{"compound": "amorphous phase of In-Ga-Zn-O with 2:1:1 cation stoichiometry", "system": "In atom (bonded to 5 O at 2.11 to 2.27 Å), pristine structure from quench run 5", "method": "LAK on r²SCAN geometries", "remark": "such values missed their lab check, which had only other elements; a learned potential made the glass", "quadrupole coupling C_Q of ¹¹⁵In [MHz]": 234}
{"compound": "non-crystalline In-Zn oxide of metal composition In:Zn = 2:1", "system": "In atom (bonded to 5 O; to 4 O without the defect; 2.92 Å from the defect) at interstitial H (charge -1; as a hydroxyl; nearest metals In at 2.5 Å, Zn at 2.6 Å, In at 2.7 Å, In at 2.9 Å and In at 2.9 Å)", "method": "LAK on r²SCAN geometries", "remark": "such values missed their lab check, which had only other elements; a learned potential made the glass; it may ionize in a larger cell; metals trap two of the electrons, and in HSE06 such forms are almost never as stable as charge +1; includes a lasting rearrangement of the glass", "quadrupole coupling C_Q of ¹¹⁵In [MHz]": -217}
{"compound": "non-crystalline In-Zn oxide of metal composition In:Zn = 5:1", "system": "In atom (bonded to 6 O; 3.92 Å from the defect) at an O vacancy holding one H (charge -1; as H on metal; the missing O was bonded to 3 In; nearest metals In at 1.9 Å, In at 2.0 Å, In at 2.4 Å, In at 2.7 Å and Zn at 4.0 Å)", "method": "LAK on r²SCAN geometries", "remark": "such values missed their lab check, which had only other elements; a learned potential made the glass; the structure isn't a minimum in HSE06; it may ionize in a larger cell; metals trap two of the electrons, and in HSE06 such forms are almost never as stable as charge +1", "quadrupole coupling C_Q of ¹¹⁵In [MHz]": 137}
{"compound": "amorphous InGaZnO₄ cooled from the melt at 270 K/ps", "system": "In atom (bonded to 6 O at 2.10 to 2.56 Å), pristine structure from quench run 1", "method": "LAK on r²SCAN geometries", "remark": "such values missed their lab check, which had only other elements; a learned potential made the glass", "quadrupole coupling C_Q of ¹¹⁵In [MHz]": 171}
{"compound": "amorphous phase of In-Ga-Zn-O with 3:1:2 cation stoichiometry", "system": "In atom (with a share of the trapped electrons; neighbours O at 2.19, 2.20 and 2.21 Å; nearest metal Zn at 2.75 Å; 1.45 Å from the defect) at an O vacancy (charge 0; the missing O was bonded to 1 In, 1 Ga and 2 Zn; nearest metals In at 1.4 Å, Zn at 1.8 Å, Zn at 2.6 Å, Ga at 3.0 Å and Ga at 3.6 Å)", "method": "r²SCAN", "remark": "such values missed their lab check, which had only other elements; a learned potential made the glass", "quadrupole coupling C_Q of ¹¹⁵In [MHz]": -274, "field-gradient asymmetry η": 0.54}
{"compound": "non-crystalline In-Ga oxide of metal composition In:Ga = 1:1", "system": "In atom (bonded to 6 O; 3.44 Å from the defect) at interstitial H (charge +1; as a hydroxyl; nearest metals Ga at 2.5 Å, Ga at 2.6 Å, In at 2.7 Å, In at 3.0 Å and In at 3.0 Å)", "method": "HSE06 on r²SCAN geometries", "remark": "such values missed their lab check, which had only other elements; a learned potential made the glass", "quadrupole coupling C_Q of ¹¹⁵In [MHz]": -117}
{"compound": "amorphous In-Ga-Zn oxide (In:Ga:Zn = 10:1:1)", "system": "In atom (bonded to 5 O; 3.59 Å from the defect) at an O vacancy (charge +2; the missing O was bonded to 2 In and 1 Ga; nearest metals In at 2.0 Å, In at 2.2 Å, Ga at 2.3 Å, In at 3.6 Å and Zn at 3.8 Å)", "method": "HSE06 on r²SCAN geometries", "remark": "such values missed their lab check, which had only other elements; a learned potential made the glass; includes a lasting rearrangement of the glass", "quadrupole coupling C_Q of ¹¹⁵In [MHz]": -126}
{"compound": "amorphous phase of In-Ga-Zn-O with 2:1:2 cation stoichiometry", "system": "In atom (with a share of the trapped electrons; neighbours O at 2.10, 2.14 and 2.14 Å; nearest metal Zn at 2.54 Å; 4.03 Å from the defect) at interstitial H (charge -1; as a hydroxyl; nearest metals Zn at 2.4 Å, In at 2.5 Å, Zn at 2.7 Å, Zn at 2.7 Å and In at 2.9 Å)", "method": "r²SCAN", "remark": "such values missed their lab check, which had only other elements; a learned potential made the glass; metals trap two of the electrons, and in HSE06 such forms are almost never as stable as charge +1; includes a lasting rearrangement of the glass", "quadrupole coupling C_Q of ¹¹⁵In [MHz]": -280, "field-gradient asymmetry η": 0.50}
{"compound": "non-crystalline In-Ga oxide of metal composition In:Ga = 2:1", "system": "In atom (bonded to 6 O; 3.03 Å from the defect) at interstitial H (charge +1; as a hydroxyl; nearest metals In at 2.4 Å, In at 2.6 Å, In at 2.7 Å, In at 2.7 Å and Ga at 2.9 Å)", "method": "LAK on r²SCAN geometries", "remark": "such values missed their lab check, which had only other elements; a learned potential made the glass", "quadrupole coupling C_Q of ¹¹⁵In [MHz]": -209}
{"compound": "amorphous In-Ga-Zn oxide (In:Ga:Zn = 5:1:3)", "system": "In atom (bonded to 5 O; 3.59 Å from the defect) at an O vacancy holding one H (charge -1; as H on metal; the missing O was bonded to 3 In and 1 Zn; nearest metals In at 1.9 Å, Zn at 2.3 Å, In at 2.3 Å, In at 2.5 Å and In at 3.7 Å)", "method": "HSE06 on r²SCAN geometries", "remark": "such values missed their lab check, which had only other elements; a learned potential made the glass; it may ionize in a larger cell; metals trap two of the electrons, and in HSE06 such forms are almost never as stable as charge +1", "quadrupole coupling C_Q of ¹¹⁵In [MHz]": -268}
{"compound": "non-crystalline In-Zn oxide of metal composition In:Zn = 1:1", "system": "In atom (bonded to 7 O; to 6 O without the defect; 2.81 Å from the defect) at interstitial H (charge -1; as a hydroxyl; nearest metals Zn at 2.4 Å, Zn at 2.5 Å, In at 2.5 Å, In at 2.6 Å and In at 2.7 Å)", "method": "HSE06 on r²SCAN geometries", "remark": "such values missed their lab check, which had only other elements; a learned potential made the glass; it may ionize in a larger cell; metals trap two of the electrons, and in HSE06 such forms are almost never as stable as charge +1; includes a lasting rearrangement of the glass", "quadrupole coupling C_Q of ¹¹⁵In [MHz]": -131}
{"compound": "amorphous phase of In-Ga-Zn-O with 4:1:1 cation stoichiometry", "system": "In atom (bonded to 5 O; 2.42 Å from the defect) at an O vacancy (charge +2; the missing O was bonded to 3 In and 1 Ga; nearest metals In at 2.2 Å, Ga at 2.2 Å, In at 2.4 Å, In at 2.7 Å and Zn at 3.0 Å)", "method": "LAK on r²SCAN geometries", "remark": "such values missed their lab check, which had only other elements; a learned potential made the glass; includes a lasting rearrangement of the glass", "quadrupole coupling C_Q of ¹¹⁵In [MHz]": 307}
{"compound": "non-crystalline In-Ga oxide of metal composition In:Ga = 1:5", "system": "In atom (bonded to 6 O; 3.91 Å from the defect) at an O vacancy holding one H (charge +1; as H on metal; the missing O was bonded to 3 Ga; nearest metals Ga at 1.8 Å, Ga at 1.8 Å, Ga at 2.2 Å, Ga at 3.5 Å and Ga at 3.9 Å)", "method": "LAK on r²SCAN geometries", "remark": "such values missed their lab check, which had only other elements; a learned potential made the glass; the sign means little, as η is near 1", "quadrupole coupling C_Q of ¹¹⁵In [MHz]": 122}
{"compound": "non-crystalline In-Ga oxide of metal composition In:Ga = 3:1", "system": "In atom (bonded to 5 O; 3.68 Å from the defect) at an O vacancy (charge +2; the missing O was bonded to 3 In; nearest metals In at 2.2 Å, In at 2.3 Å, In at 2.3 Å, In at 3.6 Å and In at 3.6 Å)", "method": "r²SCAN", "remark": "such values missed their lab check, which had only other elements; a learned potential made the glass", "quadrupole coupling C_Q of ¹¹⁵In [MHz]": -244, "field-gradient asymmetry η": 0.43}
{"compound": "amorphous phase of In-Ga-Zn-O with 1:3:2 cation stoichiometry", "system": "In atom (bonded to 5 O at 2.09 to 2.23 Å), pristine structure from quench run 2", "method": "r²SCAN with semicore states", "remark": "such values missed their lab check, which had only other elements; a learned potential made the glass", "quadrupole coupling C_Q of ¹¹⁵In [MHz]": 274}
{"compound": "amorphous phase of In-Ga-Zn-O with 1:2:1 cation stoichiometry", "system": "In atom (with a share of the trapped electrons; neighbours O at 2.09, 2.15, 2.32 and 2.36 Å; nearest metal Ga at 2.67 Å; 1.62 Å from the defect) at an O vacancy (charge 0; the missing O was bonded to 1 In, 2 Ga and 1 Zn; nearest metals Ga at 1.6 Å, In at 1.6 Å, Zn at 1.9 Å, Ga at 3.2 Å and Ga at 3.2 Å)", "method": "LAK on r²SCAN geometries", "remark": "such values missed their lab check, which had only other elements; a learned potential made the glass; includes a lasting rearrangement of the glass; the sign means little, as η is near 1", "quadrupole coupling C_Q of ¹¹⁵In [MHz]": 245, "field-gradient asymmetry η": 0.94}